First-principles data

| Formula | Space group | Case | Theory | Result |
|---|---|---|---|---|
| ScGa4N5 | I-4m2 | on the lattice of ScAl4N5 | r2SCAN meta-GGA | mean nearest-neighbour distance 1.925 Å; average distance from the Ga site to its 4 nearest neighbors 1.915 Å |
| Sr3Ga2SnPb | Imm2 | on the lattice of Sr3Ga2SnGe | r2SCAN meta-GGA | mean nearest-neighbour distance 2.895 Å; average distance from the Pb site to its 2 nearest neighbors 2.705 Å |